{"formula": "Al2Mn3Ge", "sg": "Cmmm", "xc": "DFT-r2SCAN", "volume [Å³/atom]": 13.9}